With LC-ωPBE-D3(BJ)/SMD//B3LYP-D4 with no outer waters, we obtain for the aqueous conversion of [Y(NH3)(OH)(H2O)6]²⁺ (dodecahedral, singlet) to [Y(NH3)(OH)(H2O)4]²⁺ (octahedral, singlet) (stoichiometry completed with H₂O(l)) (remark: not checked against measurements) a standard ΔG at 25 °C of -6.1 kJ mol⁻¹.

With ωB97M-V/SMD//B3LYP-D4 with no outer waters, we obtain for the aqueous conversion of [CeF3(H2O)3] (distorted octahedral, doublet) to [CeF3(H2O)2] (trigonal bipyramidal, doublet) (stoichiometry completed with H₂O(l)) (remark: not checked against measurements) a standard ΔG at 25 °C of -0.9 kJ mol⁻¹.

Calculations on the aqueous conversion of [InI(H2O)5]²⁺ (octahedral, singlet) to [InI(H2O)6]²⁺ (pentagonal bipyramidal, singlet) (stoichiometry completed with H₂O(l)) with PBE0-D3(BJ)/SMD//B3LYP-D4 with no outer waters (remark: not checked against measurements) yield a standard ΔG at 25 °C of 22.2 kJ mol⁻¹.

Calculations on the aqueous conversion of [Mn(OH)(H2O)5]⁺ (octahedral, sextet) to [Mn(OH)(H2O)3]⁺ (tetrahedral, sextet) (stoichiometry completed with H₂O(l)) with LC-ωPBE-D3(BJ)/SMD//B3LYP-D4 with no outer waters (remark: not checked against measurements) yield a standard ΔG at 25 °C of 10.2 kJ mol⁻¹.

With PBE0-D3(BJ)/SMD//B3LYP-D4 with no outer waters, we obtain for the aqueous conversion of [Ru(C6H12NO4)(H2O)2]²⁺ (octahedral, doublet, ligand bound by 2 alcohol OH, 1 amine N and 1 carboxyl O, protonated at coordinated alcohol O ×2) to [Ru(C6H12NO4)(H2O)3]²⁺ (octahedral, doublet, ligand bound by 1 alcohol OH, 1 amine N and 1 carboxyl O, protonated at alcohol O and coordinated alcohol O) (balanced by liquid water; ligand, in any protonation state: bicinate) (remark: not checked against measurements) a standard ΔG at 25 °C of -2.0 kJ mol⁻¹.

With r2SCAN-D4/SMD//B3LYP-D4 with no outer waters, we obtain for the aqueous conversion of [Ru(C2HO4)(H2O)5]²⁺ (octahedral, doublet, ligand bound by 1 carboxyl O, protonated at carboxyl O) to [Ru(C2HO4)(H2O)4]²⁺ (octahedral, doublet, ligand bound by 2 carboxyl O, protonated at carboxyl O) (balanced by liquid water; ligand, in any protonation state: oxalate) (remark: not checked against measurements) a standard ΔG at 25 °C of -0.8 kJ mol⁻¹.

With PBE0-D3(BJ)/SMD//B3LYP-D4 with no outer waters, we obtain for the aqueous conversion of [Co(C2H3N4)(H2O)5]⁺ (octahedral, quartet, ligand bound by 1 ring N) to [Co(C2H4N4)(OH)(H2O)4]⁺ (octahedral, quartet, ligand bound by 1 ring N, protonated at ring N) (balanced by liquid water; ligand, in any protonation state: 3-amino-1,2,4-triazole) (remark: not checked against measurements) a standard ΔG at 25 °C of 7.2 kJ mol⁻¹.

With PBE0-D3(BJ)/SMD//B3LYP-D4 with no outer waters, we obtain for the aqueous conversion of [Ge(H2O)4]²⁺ (distorted seesaw, singlet) to [Ge(H2O)5]²⁺ (square pyramidal, singlet) (stoichiometry completed with H₂O(l)) (remark: not checked against measurements) a standard ΔG at 25 °C of 9.4 kJ mol⁻¹.

With r2SCAN-D4/SMD//B3LYP-D4 with no outer waters, we obtain for the aqueous conversion of [Sb(H2SiO4)(OH)2(H2O)]⁻ (seesaw, singlet, ligand bound by 1 O, protonated at O ×2) to [Sb(H2SiO4)(OH)2]⁻ (trigonal pyramidal, singlet, ligand bound by 1 O, protonated at O ×2) (balanced by liquid water; ligand, in any protonation state: silicate) (remark: not checked against measurements) a standard ΔG at 25 °C of 4.5 kJ mol⁻¹.

Calculations on the aqueous conversion of C4H4O4 (singlet, protonated at carboxyl O ×2) to C4H4O4 (singlet, closed by a hydrogen bond from an acidic OH to another of its oxygens, protonated at carboxyl O ×2) (ligand, in any protonation state: maleate) with PBE0-D3(BJ)/SMD//B3LYP-D4 with no outer waters (remark: not checked against measurements) yield a standard ΔG at 25 °C of -4.3 kJ mol⁻¹.

With r2SCAN-D4/SMD//B3LYP-D4 with no outer waters, we obtain for the aqueous conversion of [Hf(C3H6NO2)(OH)3(H2O)] (distorted octahedral, singlet, ligand bound by 1 amine N and 1 carboxyl O) to [Hf(C3H7NO2)(OH)4(H2O)] (octahedral, singlet, ligand bound by 1 carboxyl O, protonated at amine N) (balanced by liquid water; ligand, in any protonation state: L-alaninate) (remark: not checked against measurements) a standard ΔG at 25 °C of 9.1 kJ mol⁻¹.

Calculations on the aqueous conversion of [TaO(C2HO4)(C2O4)(H2O)2] (pentagonal bipyramidal, singlet, ligand bound by 4 carboxyl O, protonated at carboxyl O) to [Ta(C2O4)2(OH)(H2O)] (octahedral, singlet, ligand bound by 4 carboxyl O) (balanced by liquid water; ligand, in any protonation state: oxalate) with r2SCAN-D4/SMD//B3LYP-D4 with no outer waters (remark: not checked against measurements) yield a standard ΔG at 25 °C of -3.2 kJ mol⁻¹.

Calculations on the aqueous conversion of [Ti(NH2O)(OH)3(H2O)] (octahedral, singlet, ligand bound by 1 O on N and 1 amine N) to [Ti(NH2O)(OH)3] (trigonal bipyramidal, singlet, ligand bound by 1 O on N and 1 amine N) (balanced by liquid water; ligand, in any protonation state: hydroxylamine) with ωB97M-V/SMD//B3LYP-D4 with 12 explicit outer waters and a learned potential's vibrations (remark: not checked against measurements; unsure by about 10 kJ/mol) yield a standard ΔG at 25 °C of 9.0 kJ mol⁻¹.

Calculations on the aqueous conversion of [WO2(OH)(H2O)3]⁺ (distorted octahedral, singlet) to [WO(OH)3(H2O)2]⁺ (octahedral, singlet) (balanced by liquid water) with PBE0-D3(BJ)/SMD//B3LYP-D4 with no outer waters (remark: not checked against measurements) yield a standard ΔG at 25 °C of -3.1 kJ mol⁻¹.

With r2SCAN-D4/SMD//B3LYP-D4 with no outer waters, we obtain for the aqueous conversion of [Fe(NH2OH)(H2O)5]²⁺ (octahedral, quintet, ligand bound by 1 O on N, protonated at amine N) to [Fe(NH2OH)(H2O)5]²⁺ (octahedral, quintet, ligand bound by 1 O on NH, protonated at coordinated O on N) (ligand, in any protonation state: hydroxylamine) (remark: not checked against measurements) a standard ΔG at 25 °C of 23.2 kJ mol⁻¹.

Calculations on the aqueous conversion of [Zn(C5H8NO2)(H2O)4]⁺ (octahedral, singlet, ligand bound by 1 amine N and 1 carboxyl O) to [Zn(C5H8NO2)(H2O)2]⁺ (tetrahedral, singlet, ligand bound by 1 amine N and 1 carboxyl O) (balanced by liquid water; ligand, in any protonation state: L-prolinate) with ωB97M-V/SMD//B3LYP-D4 with no outer waters (remark: not checked against measurements) yield a standard ΔG at 25 °C of 18.5 kJ mol⁻¹.

With PBE0-D3(BJ)/SMD//B3LYP-D4 with no outer waters, we obtain for the aqueous conversion of [Zn(C6H5O2)(H2O)4]⁺ (octahedral, singlet, ligand bound by 1 phenolic O and 1 phenolic OH, protonated at coordinated phenolic O) to [Zn(C6H5O2)(H2O)5]⁺ (octahedral, singlet, ligand bound by 1 phenolic O, protonated at phenolic O) (balanced by liquid water; ligand, in any protonation state: catecholate) (remark: not checked against measurements) a standard ΔG at 25 °C of 13.4 kJ mol⁻¹.

Calculations on the aqueous conversion of [In(C4H5O4)(OH)(H2O)4]⁺ (octahedral, singlet, ligand bound by 1 carboxyl O, protonated at carboxyl O) to [In(C4H5O4)(OH)(H2O)3]⁺ (octahedral, singlet, ligand bound by 2 carboxyl O, protonated at carboxyl O) (balanced by liquid water; ligand, in any protonation state: succinate) with PBE0-D3(BJ)/SMD//B3LYP-D4 with no outer waters (remark: not checked against measurements) yield a standard ΔG at 25 °C of -2.9 kJ mol⁻¹.

Calculations on the aqueous conversion of [Zr(NH2O)(OH)(H2O)5]²⁺ (distorted dodecahedral, singlet, ligand bound by 1 O on N and 1 amine N) to [Zr(NH2OH)(OH)2(H2O)4]²⁺ (pentagonal bipyramidal, singlet, ligand bound by 1 O on N, protonated at amine N) (balanced by liquid water; ligand, in any protonation state: hydroxylamine) with ωB97M-V/SMD//B3LYP-D4 with no outer waters (remark: not checked against measurements) yield a standard ΔG at 25 °C of 4.4 kJ mol⁻¹.

Calculations on the aqueous conversion of [TaO(C2H4NO2)(OH)3]⁻ (octahedral, singlet, ligand bound by 1 amine N and 1 carboxyl O) to [Ta(C2H4NO2)(OH)5]⁻ (pentagonal bipyramidal, singlet, ligand bound by 1 amine N and 1 carboxyl O) (balanced by liquid water; ligand, in any protonation state: glycinate) with ωB97M-V/SMD//B3LYP-D4 with 12 explicit outer waters and a learned potential's vibrations (remark: not checked against measurements; unsure by about 10 kJ/mol) yield a standard ΔG at 25 °C of 16.0 kJ mol⁻¹.

Calculations on the aqueous conversion of [Co(NH2OH)(H2O)5]²⁺ (octahedral, quartet, ligand bound by 1 O on N, protonated at amine N) to [Co(NH2OH)(H2O)5]²⁺ (octahedral, quartet, ligand bound by 1 amine N, protonated at O on N) (ligand, in any protonation state: hydroxylamine) with LC-ωPBE-D3(BJ)/SMD//B3LYP-D4 with no outer waters (remark: not checked against measurements) yield a standard ΔG at 25 °C of -6.2 kJ mol⁻¹.

Calculations on the aqueous conversion of [BF(OH)2] (trigonal planar, singlet) to [BF(OH)2(H2O)] (tetrahedral, singlet) (stoichiometry completed with H₂O(l)) with ωB97M-V/SMD//B3LYP-D4 with no outer waters (remark: not checked against measurements) yield a standard ΔG at 25 °C of 24.7 kJ mol⁻¹.

With r2SCAN-D4/SMD//B3LYP-D4 with no outer waters, we obtain for the aqueous conversion of [Zn(CH2N5)(OH)(H2O)2] (distorted tetrahedral, singlet, ligand bound by 1 ring N) to [Zn(CH2N5)(OH)(H2O)3] (trigonal bipyramidal, singlet, ligand bound by 1 ring N) (balanced by liquid water; ligand, in any protonation state: 5-aminotetrazolate) (remark: not checked against measurements) a standard ΔG at 25 °C of -0.3 kJ mol⁻¹.

Calculations on the aqueous conversion of [Zr(OH)5(H2O)]⁻ (distorted octahedral, singlet) to [Zr(OH)5]⁻ (trigonal bipyramidal, singlet) (stoichiometry completed with H₂O(l)) with LC-ωPBE-D3(BJ)/SMD//B3LYP-D4 with no outer waters (remark: not checked against measurements) yield a standard ΔG at 25 °C of -2.6 kJ mol⁻¹.